First-principles data

With r2SCAN, we obtain for MgBeSi2As4 (I-42m) (temperature: 300) a phonon thermal conductivity κph in the direction where it is highest, from the Boltzmann equation with r2SCAN at 300 K of 43.04 W/m·K, an average lattice thermal conductivity κL at 300 K without isotope scattering (Boltzmann transport equation, r2SCAN) of 39.78 W/m·K, a relative weight of four-phonon processes in the scattering of heat-conducting phonons at 300 K (r2SCAN Boltzmann transport) of 11.1 %, a thermal-conductivity-weighted median phonon mean free path at 300 K from r2SCAN BTE calculations of 290.4 nm, a κph,a (300 K, r2SCAN BTE) of 43.04 W/m·K and a κL along b at 300 K (r2SCAN, phonon BTE) of 43.04 W/m·K.

Calculations on Cs3NiO3 (P-1) with r2SCAN+U yield a density ρ of 4.84 g cm⁻³ and a ΔE vs. competing phases of -17 meV/atom.

With r2SCAN, we obtain for MgZn2N2 (Ibca) an enthalpy of formation of -0.4 eV atom⁻¹.

Calculations on TaWCN (Pmm2) (spin-orbit: if heavy) with the bands' velocities (r2SCAN, with PBEsol's spin-orbit correction) yield a r²SCAN intraband plasma frequency with spin-orbit coupling correction, if any of 1.82 eV.